Simulation summary

Formula & Symmetry & Case & Theory & Total spin population on the Al atoms [electrons] & Total spin population on the Mn atoms [electrons] & Total spin population on the O atoms [electrons] \\
\hline
α-Al$_2$O$_3$ & R$\bar{3}$c, rhombohedral & substitutional manganese on the aluminum site (MnAl), charge state -1, total spin 5/2, approximate point group C3 & r2SCAN on HSE06 geometries & 0.03 & 4.53 & 0.45 \\